Simulation summary

With DFT-r2SCAN, we obtain for an In atom (neighbours O at 2.06, 2.09, 2.18, 2.24 and 2.28 Å; nearest metal Ga at 3.03 Å; 2.2 Å from the defect) at an O vacancy with one H 3.9 Å away (charge 0; as H on metal; the missing O was bonded to 1 In and 2 Ga; the metals nearest to the vacant site are Ga at 1.4 Å, In at 2.2 Å, In at 2.5 Å, In at 2.6 Å and In at 3.6 Å) in non-crystalline In-Ga oxide of metal composition In:Ga = 3:1 (remark: not checked against measurements; a learned potential made the glass; this method's Ga and In couplings were 30 to 70% too small in two measured radicals; the isotropic part lacks core polarization; this form is never the stable one in HSE06) an isotropic hyperfine parameter a for In-115 of 456 MHz, a smallest-magnitude eigenvalue of the In-115 hyperfine matrix of 431 MHz, an intermediate-magnitude principal value of the ¹¹⁵In hyperfine tensor of 432 MHz and a largest-magnitude eigenvalue of the In-115 hyperfine matrix of 505 MHz.

With LAK on r2SCAN geometries, we obtain for an In atom (neighbours O at 2.04, 2.06, 2.10, 2.11 and 2.31 Å; nearest metal Zn at 2.94 Å; 7.41 Å from the defect) at an O vacancy holding one H (charge 0; as H on metal; the missing O was bonded to 2 In and 2 Zn; nearest metals Zn at 1.7 Å, Zn at 1.8 Å, Ga at 2.7 Å, In at 2.7 Å and Ga at 3.3 Å) in amorphous InGaZnO4 cooled from the melt at 270 K/ps (remark: not checked against measurements; a learned potential made the glass; it may ionize in a larger cell; the isotropic part lacks core polarization; this form is never the stable one in HSE06) an isotropic hyperfine parameter a for In-115 of 57.4 MHz, a smallest-magnitude eigenvalue of the In-115 hyperfine matrix of 56.2 MHz, an intermediate-magnitude principal value of the ¹¹⁵In hyperfine tensor of 56.3 MHz and a largest-magnitude eigenvalue of the In-115 hyperfine matrix of 59.7 MHz.

Calculations on an In atom (neighbours O at 2.05, 2.14, 2.15 and 2.22 Å; nearest metal Zn at 2.91 Å; 2.17 Å from the defect) with the most spin in its sphere at an O vacancy with one H 3.1 Å away (charge 0; as H on metal; the missing O was bonded to 3 In and 1 Zn; the metals nearest to the vacant site are In at 1.8 Å, In at 2.2 Å, In at 2.2 Å, In at 3.4 Å and In at 3.5 Å) in amorphous In-Zn oxide (In:Zn = 2:1) with DFT-r2SCAN (remark: not checked against measurements; a learned potential made the glass; the structure isn't a minimum in HSE06; this method's Ga and In couplings were 30 to 70% too small in two measured radicals; the isotropic part lacks core polarization; this form is never the stable one in HSE06) yield an isotropic hyperfine parameter a for In-115 of 943 MHz, a smallest-magnitude eigenvalue of the In-115 hyperfine matrix of 870 MHz, an intermediate-magnitude principal value of the ¹¹⁵In hyperfine tensor of 872 MHz and a largest-magnitude eigenvalue of the In-115 hyperfine matrix of 1088 MHz.

With DFT-r2SCAN, we obtain for the metal with the most spin at an O vacancy (charge +1) in non-crystalline In-Ga oxide of metal composition In:Ga = 1:2 (remark: not checked against measurements; a learned potential made the glass; this method's Ga and In couplings were 30 to 70% too small in two measured radicals; the isotropic part lacks core polarization; such forms are almost never the stable ones; some sites may ionize in a larger cell) an isotropic part of the ¹¹⁵In hyperfine tensor, mean over 7 sites where that is In of 3570 MHz, an isotropic ¹¹⁵In HFCC (minimum over 7 sites with In as that atom) of 1585 MHz, an isotropic part of the ¹¹⁵In hyperfine tensor (highest across 7 sites where the atom concerned is In) of 6219 MHz, a spread (1σ) of the ¹¹⁵In Fermi contact coupling constant over 7 sites where that is In of 1629 MHz, an average isotropic hyperfine coupling of gallium-69 over 21 sites where that is Ga of 1796 MHz and an isotropic ⁶⁹Ga hyperfine coupling, lowest of 21 sites where that is Ga of 799 MHz.

Calculations on an In atom (neighbours O at 2.08, 2.08, 2.11, 2.12 and 2.25 Å; nearest metal Ga at 3.17 Å; 4.44 Å from the defect) at an O vacancy with one H 3.4 Å away (charge 0; as H on metal; the missing O was bonded to 2 In and 2 Ga; the metals nearest to the vacant site are In at 2.2 Å, In at 2.3 Å, Zn at 2.4 Å, In at 2.7 Å and Ga at 3.2 Å) in amorphous In-Ga-Zn oxide (In:Ga:Zn = 2:3:1) with HSE06 on r2SCAN geometries (remark: not checked against measurements; a learned potential made the glass; this method's Ga and In couplings were 30 to 70% too small in two measured radicals; the isotropic part lacks core polarization; this form is never the stable one in HSE06) yield an isotropic hyperfine parameter a for In-115 of 117 MHz, a smallest-magnitude eigenvalue of the In-115 hyperfine matrix of 114 MHz, an intermediate-magnitude principal value of the ¹¹⁵In hyperfine tensor of 114 MHz and a largest-magnitude eigenvalue of the In-115 hyperfine matrix of 124 MHz.

Calculations on an In atom (neighbours O at 2.15, 2.16, 2.16, 2.19 and 2.21 Å; nearest metal In at 3.25 Å; 4.23 Å from the defect) at an O vacancy holding one H (charge 0; as H on metal; the missing O was bonded to 2 In and 2 Zn; nearest metals Zn at 2.0 Å, In at 2.1 Å, In at 2.1 Å, Zn at 3.2 Å and Zn at 3.5 Å) in amorphous InGaZnO_x (In/Ga/Zn molar ratio 5/1/3) with LAK on r2SCAN geometries (remark: not checked against measurements; a learned potential made the glass; it may ionize in a larger cell; the isotropic part lacks core polarization; this form is never the stable one in HSE06) yield an isotropic hyperfine parameter a for In-115 of 37.4 MHz, a smallest-magnitude eigenvalue of the In-115 hyperfine matrix of 37.1 MHz, an intermediate-magnitude principal value of the ¹¹⁵In hyperfine tensor of 37.2 MHz and a largest-magnitude eigenvalue of the In-115 hyperfine matrix of 37.8 MHz.

With DFT-r2SCAN, we obtain for an In atom (neighbours O at 2.10, 2.11, 2.15 and 2.19 Å; nearest metal In at 3.26 Å; 2.07 Å from the defect) with the most spin in its sphere at an O vacancy with one H 2.9 Å away (charge 0; as H on metal; the missing O was bonded to 3 In and 1 Zn; the metals nearest to the vacant site are In at 2.1 Å, In at 2.2 Å, Zn at 2.3 Å, In at 2.3 Å and In at 3.6 Å) in amorphous InGaZnO_x (In/Ga/Zn molar ratio 4/1/1) (remark: not checked against measurements; a learned potential made the glass; it may ionize in a larger cell; this method's Ga and In couplings were 30 to 70% too small in two measured radicals; the isotropic part lacks core polarization; this form is never the stable one in HSE06) an isotropic hyperfine parameter a for In-115 of 2784 MHz, a smallest-magnitude eigenvalue of the In-115 hyperfine matrix of 2735 MHz, an intermediate-magnitude principal value of the ¹¹⁵In hyperfine tensor of 2740 MHz and a largest-magnitude eigenvalue of the In-115 hyperfine matrix of 2876 MHz.

With HSE06 on r2SCAN geometries, we obtain for an In atom (neighbours O at 2.18, 2.24, 2.28, 2.34, 2.39 and 2.54 Å; H at 1.82 Å; nearest metal In at 3.26 Å; 1.82 Å from the defect) at an O vacancy with one H 2.3 Å away (charge 0; as H on metal; the missing O was bonded to 3 In; the metals nearest to the vacant site are In at 1.9 Å, In at 2.1 Å, In at 2.2 Å, In at 2.9 Å and In at 3.3 Å) in amorphous In-Zn oxide (In:Zn = 5:1) (remark: not checked against measurements; a learned potential made the glass; it may ionize in a larger cell; this method's Ga and In couplings were 30 to 70% too small in two measured radicals; the isotropic part lacks core polarization; this form is never the stable one in HSE06) an isotropic hyperfine parameter a for In-115 of 198 MHz, a smallest-magnitude eigenvalue of the In-115 hyperfine matrix of 189 MHz, an intermediate-magnitude principal value of the ¹¹⁵In hyperfine tensor of 190 MHz and a largest-magnitude eigenvalue of the In-115 hyperfine matrix of 216 MHz.

Calculations on an In atom (neighbours O at 2.03, 2.10, 2.30 and 2.44 Å; nearest metal In at 2.99 Å; 1.72 Å from the defect) with the most spin in its sphere at an O vacancy with one H 2.1 Å away (charge 0; as H on metal; the missing O was bonded to 2 In, 1 Ga and 1 Zn; the metals nearest to the vacant site are In at 1.7 Å, In at 1.8 Å, Ga at 2.5 Å, Zn at 2.6 Å and Zn at 3.2 Å) in amorphous InGaZnO_x (In/Ga/Zn molar ratio 2/1/3) with HSE06 on r2SCAN geometries (remark: not checked against measurements; a learned potential made the glass; this method's Ga and In couplings were 30 to 70% too small in two measured radicals; the isotropic part lacks core polarization; this form is never the stable one in HSE06) yield an isotropic hyperfine parameter a for In-115 of 2279 MHz, a smallest-magnitude eigenvalue of the In-115 hyperfine matrix of 2177 MHz, an intermediate-magnitude principal value of the ¹¹⁵In hyperfine tensor of 2182 MHz and a largest-magnitude eigenvalue of the In-115 hyperfine matrix of 2476 MHz.

Calculations on an In atom (neighbours O at 2.14, 2.17, 2.18, 2.24 and 2.27 Å; H at 1.93 Å; nearest metal Zn at 3.19 Å; 1.93 Å from the defect) at an O vacancy with one H 2.2 Å away (charge 0; as H on metal; the missing O was bonded to 2 In and 1 Ga; the metals nearest to the vacant site are Ga at 1.7 Å, In at 2.0 Å, In at 2.4 Å, Ga at 3.4 Å and Zn at 3.5 Å) in amorphous In-Ga-Zn oxide (In:Ga:Zn = 3:1:2) with HSE06 on r2SCAN geometries (remark: not checked against measurements; a learned potential made the glass; this method's Ga and In couplings were 30 to 70% too small in two measured radicals; the isotropic part lacks core polarization; this form is never the stable one in HSE06) yield an isotropic hyperfine parameter a for In-115 of 262 MHz, a smallest-magnitude eigenvalue of the In-115 hyperfine matrix of 244 MHz, an intermediate-magnitude principal value of the ¹¹⁵In hyperfine tensor of 246 MHz and a largest-magnitude eigenvalue of the In-115 hyperfine matrix of 294 MHz.

Calculations on an In atom (neighbours O at 2.09, 2.11, 2.21, 2.23, 2.30 and 2.42 Å; nearest metal In at 3.06 Å; 4.39 Å from the defect) at an O vacancy holding one H (charge 0; as H on metal; the missing O was bonded to 4 In; nearest metals In at 2.4 Å, In at 2.5 Å, In at 2.5 Å, In at 2.5 Å and In at 2.6 Å) in non-crystalline In2O3 with LAK on r2SCAN geometries (remark: not checked against measurements; a learned potential made the glass; it may ionize in a larger cell; the isotropic part lacks core polarization; this form is never the stable one in HSE06) yield an isotropic hyperfine parameter a for In-115 of 73.0 MHz, a smallest-magnitude eigenvalue of the In-115 hyperfine matrix of 70.2 MHz, an intermediate-magnitude principal value of the ¹¹⁵In hyperfine tensor of 70.4 MHz and a largest-magnitude eigenvalue of the In-115 hyperfine matrix of 78.4 MHz.

With LAK on r2SCAN geometries, we obtain for an In atom (neighbours O at 2.05, 2.09, 2.13, 2.16 and 2.18 Å; nearest metal Zn at 2.94 Å; 4.96 Å from the defect) at an O vacancy with one H 3.4 Å away (charge 0; as H on metal; the missing O was bonded to 2 Ga and 1 Zn; the metals nearest to the vacant site are Ga at 1.3 Å, Ga at 2.0 Å, Zn at 2.6 Å, Zn at 3.1 Å and Zn at 3.4 Å) in amorphous InGaZnO_x (In/Ga/Zn molar ratio 1/1/2) (remark: not checked against measurements; a learned potential made the glass; the isotropic part lacks core polarization; this form is never the stable one in HSE06) an isotropic hyperfine parameter a for In-115 of 75.2 MHz, a smallest-magnitude eigenvalue of the In-115 hyperfine matrix of 72.3 MHz, an intermediate-magnitude principal value of the ¹¹⁵In hyperfine tensor of 73.4 MHz and a largest-magnitude eigenvalue of the In-115 hyperfine matrix of 80.1 MHz.

With LAK on r2SCAN geometries, we obtain for an In atom (neighbours O at 2.06, 2.09, 2.10, 2.20 and 2.26 Å; nearest metal Ga at 3.08 Å; 4.66 Å from the defect) at an O vacancy (charge +1; the missing O was bonded to 1 In and 2 Ga; nearest metals Ga at 1.6 Å, In at 2.1 Å, Ga at 2.8 Å, In at 3.4 Å and Ga at 3.5 Å) in non-crystalline In-Ga oxide of metal composition In:Ga = 1:1 (remark: not checked against measurements; a learned potential made the glass; the isotropic part lacks core polarization) an isotropic hyperfine parameter a for In-115 of 124 MHz, a smallest-magnitude eigenvalue of the In-115 hyperfine matrix of 121 MHz, an intermediate-magnitude principal value of the ¹¹⁵In hyperfine tensor of 122 MHz and a largest-magnitude eigenvalue of the In-115 hyperfine matrix of 130 MHz.